{"formula": "NbTa2TiC4", "sg": "I-4m2", "xc": "hybrid DFT (HSE06)", "remark": "doubtful: it includes the strain energy of another functional's geometry", "E_f [eV per atom]": -0.84}
{"formula": "HfZrVS6", "sg": "R3", "case": "sheet, 1 layer", "xc": "PBEsol+SOC", "net magnetization [μB per atom]": 0.11}